Calculated properties

[r2SCAN+rVV10] Br2 C1 Ti2 (P-3m1): D_calc = 5.19 g/cm3, E_coh = 5.38 eV atom⁻¹, N(EF) = 0.24 per eV per atom
[r²SCAN] Ba2 Bi1 F1 (Cmcm): D_calc = 5.89 g/cm3, decomposition energy ΔEd (compound minus competing phases) = 5 meV atom⁻¹, E_coh = 4.13 eV atom⁻¹
[r²SCAN] Cl1 F1 Mg1 (Pmmn): D_calc = 2.41 g/cm3, decomposition energy ΔEd (compound minus competing phases) = 107 meV atom⁻¹, E_coh = 4.19 eV atom⁻¹
[r2SCAN+U] Mn1 O8 Re2 (P-3m1): D_calc = 4.92 g/cm3, decomposition energy ΔEd (compound minus competing phases) = -94 meV atom⁻¹ [experiment: Mn1 O8 Re2 (phase not stated): density = 5.12 g/cm³]
[r2SCAN+rVV10] Cl2 Pd1 (P42/mnm): D_calc = 4.00 g/cm3, E_coh = 3.01 eV atom⁻¹ [experiment: Cl2 Pd1 (orthorhombic, Pnnm): density = 4 g/cm³ (291 K); Cl2 Pd1 (phase not stated): cohesive energy = 2.83 eV per atom (heats of formation)]
[r²SCAN] Cu5 Na2 S5 (P63/mmc): D_calc = 4.21 g/cm3, decomposition energy ΔEd (compound minus competing phases) = 26 meV atom⁻¹, E_coh = 3.59 eV atom⁻¹, N(EF) = 0.66 per eV per atom
[r²SCAN] γ-TeO2: D_calc = 5.57 g/cm3, decomposition energy ΔEd (compound minus competing phases) = -64 meV atom⁻¹, E_coh = 3.71 eV atom⁻¹ [experiment: TeO2 (P41212): cohesive energy = 3.57 eV per atom (heats of formation); TeO2 (paratellurite, P41212): density = 5.9 g/cm³ (single crystal, 293 K)]
[r²SCAN] Cu1 In1 Y1 (P-62m), no spin: D_calc = 7.07 g/cm3, E_coh = 3.97 eV atom⁻¹, N(EF) = 0.37 per eV per atom
[r2SCAN+rVV10] Ag1 Au1 S1 (C2/m): D_calc = 9.37 g/cm3, E_coh = 3.46 eV atom⁻¹ [experiment: Ag1 Au1 S1 (petrovskaite): density = 9.44 g/cm³ (X-ray density)]
[GGA-PBE] Dy1 Ni4 P2 (P42/mnm): D_calc = 8.38 g/cm3, N(EF) = 0.76 per eV per atom
[r²SCAN] As2 Si2 Te1 (Cmc21): D_calc = 4.35 g/cm3, E_coh = 3.51 eV atom⁻¹
[r²SCAN] O5 Te2 (P21): D_calc = 5.58 g/cm3, decomposition energy ΔEd (compound minus competing phases) = -7 meV atom⁻¹, E_coh = 3.68 eV atom⁻¹ [experiment: density = 5.69 g/cm³]
[r²SCAN] Pt1 Rh1 Si1 Th1 (Cmcm): D_calc = 12.20 g/cm3, decomposition energy ΔEd (compound minus competing phases) = -55 meV atom⁻¹, E_coh = 6.70 eV atom⁻¹, N(EF) = 0.67 per eV per atom
[r2SCAN+rVV10] As2 Ba1 Mn2 (P-3m1): D_calc = 5.34 g/cm3, decomposition energy ΔEd (compound minus competing phases) = 92 meV atom⁻¹, E_coh = 3.96 eV atom⁻¹
[r²SCAN] SrUO4 (R-3m): D_calc = 7.86 g/cm3, E_coh = 6.55 eV atom⁻¹
[r²SCAN] F6 Ru1 Tl1 (R-3m): D_calc = 5.40 g/cm3, decomposition energy ΔEd (compound minus competing phases) = -60 meV atom⁻¹, E_coh = 3.79 eV atom⁻¹
[r²SCAN] As1 Dy1 Te1 (Pnma): D_calc = 8.00 g/cm3, decomposition energy ΔEd (compound minus competing phases) = -22 meV atom⁻¹
[r²SCAN] Ti2Al5Si (I-4m2): D_calc = 3.56 g/cm3, decomposition energy ΔEd (compound minus competing phases) = 41 meV atom⁻¹, E_coh = 4.40 eV atom⁻¹, N(EF) = 0.35 per eV per atom
[r2SCAN+U] Fe1 Mg1 Mo1 O4 (Imma): D_calc = 5.06 g/cm3, decomposition energy ΔEd (compound minus competing phases) = -3 meV atom⁻¹
[r²SCAN] Mn6ZnSiC2 (Fm-3m): D_calc = 6.05 g/cm3, E_coh = 4.18 eV atom⁻¹, N(EF) = 0.422 per eV per atom
[r2SCAN+rVV10] Cr1 K1 O2 (R-3m): D_calc = 4.33 g/cm3, E_coh = 4.80 eV atom⁻¹
[r2SCAN+U+rVV10] Cl7 Tc1 W1 (C2/m): D_calc = 4.03 g/cm3, decomposition energy ΔEd (compound minus competing phases) = 3 meV atom⁻¹
[GGA-PBE] Cs2 Cu1 F4 (Cmce): D_calc = 4.55 g/cm3, decomposition energy ΔEd (compound minus competing phases) = -35 meV atom⁻¹, E_coh = 3.64 eV atom⁻¹
[r²SCAN] Fe1 Ge1 Mn4 (I41/amd): D_calc = 7.22 g/cm3, E_coh = 3.66 eV atom⁻¹, N(EF) = 0.43 per eV per atom